{"compound": "CoMoNi2(100) slab", "space_group": "I4/mmm", "system": "7.0 Å film", "method": "DFT (LDA)", "density of states N(E) averaged over approximately EF ± 0.2 eV [states/eV per atom]": 1.261}
{"compound": "PoRa", "space_group": "Fm-3m", "method": "DFT-HSE06", "atomic volume [Å3/atom]": 50}
{"compound": "CSi7Sn2(11-20) slab", "space_group": "R3m", "system": "3.8 Å film", "method": "DFT-HSE06", "remark": "doubtful: it includes the strain energy of another functional's geometry", "specific surface energy [J m-2]": 1.1}
{"compound": "ordered In0.5Ga0.5Sb", "space_group": "Pmn21", "system": "Al substitutional on In (site 2 of 2), 1 in 8", "method": "DFT (LDA)", "remark": "doubtful: it includes the strain energy of another functional's geometry", "energy of substitution [eV]": -0.1}
{"compound": "N2VZr2(110) slab", "space_group": "C2/m", "system": "16.4 Å film", "method": "DFT-HSE06", "calculated band gap [eV]": 0.0}
{"compound": "La2AgAl7", "space_group": "P-4m2", "method": "DFT-PBEsol", "density of states N(E) averaged over approximately EF ± 0.4 eV [states/eV per atom]": 0.391}
{"compound": "ordered Hf0.5Ti0.5W7", "space_group": "Cmmm", "method": "DFT-PBEsol", "density of states N(E) averaged over approximately EF ± 0.4 eV [states/eV per atom]": 0.465}
{"compound": "Cu4GaP10", "space_group": "R3m", "system": "Ag substituting for Cu (6-fold site), 1 in 8", "method": "DFT-r2SCAN", "lattice parameter a [angstrom]": 7.096, "lattice parameter c [angstrom]": 17.67, "mean distance between the dopant and its 6 nearest neighbours [angstrom]": 2.608, "relative change in volume per atom [%]": 1.726}
{"compound": "EuZnSbF", "system": "(100) film, about 8 Å thick, with As for the outermost Sb", "method": "DFT-r2SCAN", "calculated band gap [eV]": 0.4}
{"compound": "ClI2Li3(100) slab", "space_group": "Imm2", "system": "8.6 Å film", "method": "PET-OMat-S (machine-learned potential)", "specific surface energy [J m-2]": 0.1}
{"compound": "MnCo2Ge", "space_group": "Fm-3m", "system": "Pt substituting for Mn, 1 in 8", "method": "optB86b-vdW", "net μ_spin per cell [Bohr magnetons]": 38.71, "maximum spin magnetic moment on a single atom [Bohr magnetons]": 3.047}
{"compound": "Mo2SSe2Te", "space_group": "R3m", "system": "neutral Te vacancy, 24-atom cell, from the pure elements", "method": "DFT-r2SCAN", "remark": "doubtful: it includes the strain energy of another functional's geometry", "formation energy [eV]": 1.8}
{"compound": "GaInTe(11-20) slab", "space_group": "P3m1", "system": "10.4 Å film", "method": "DFT-HSE06", "vacuum work function [eV]": 3.9}
{"compound": "C3Ti2Zr(110) slab", "space_group": "I4/mmm", "system": "8.9 Å film", "method": "HISS", "calculated band gap [eV]": 0.0}
{"compound": "Bi2In2Sb2Te9", "space_group": "Cm", "system": "2D form, 2 layers", "method": "DFT-r2SCAN", "remark": "doubtful", "VBM depth below vacuum [eV]": 5.2}
{"compound": "Mo10B5C", "space_group": "F222", "system": "far pair", "method": "PET-OMat-S (machine-learned potential)", "remark": "doubtful: the cell, or its vacuum, may be too small for this result", "pair association energy (negative favors association) [eV]": -0.037}
{"compound": "Ag2AuCa4", "space_group": "R-3m", "method": "SCAN+rVV10", "density of states N(E) averaged over approximately EF ± 0.4 eV [states/eV per atom]": 0.648}
{"compound": "ordered In0.25Ga0.625Al0.125P", "space_group": "P3m1", "system": "neutral Ga monovacancy (site 4 of 5), 48-atom cell", "method": "AM05", "maximum spin magnetic moment on a single atom [Bohr magnetons]": 0.485}
{"compound": "CaHf9Mg2N3", "space_group": "P-3m1", "method": "DFT-r2SCAN", "atomic volume [Å3/atom]": 18}
{"compound": "Mn6CN2", "space_group": "P-31m", "system": "P substituting for N, 1 in 6", "method": "SOGGA", "remark": "doubtful: it includes the strain energy of another functional's geometry", "energy of substitution [eV]": 2.4}
{"compound": "Ti2W3", "system": "(0001) slab, about 9 Å thick ({111} on the underlying cubic axes), with Ge for the outermost Ti", "method": "DFT (LDA)", "density of states N(E) averaged over approximately EF ± 0.2 eV [states/eV per atom]": 0.891}
{"compound": "FeGa2Y8(110) slab", "space_group": "C2/m", "system": "9.5 Å film", "method": "HSE03", "vacuum work function [eV]": 3.1}
{"compound": "HgGa2S2Se2", "space_group": "C2", "method": "DFT-HSE06", "calculated widest band gap in the vicinity of the Fermi level [eV]": 2.179, "calculated HOMO-LUMO energy gap ΔEHL [eV]": 2.179}
{"compound": "CuO6Sc3", "space_group": "P-1", "method": "DFT-HSE06", "calculated band gap [eV]": 2.2}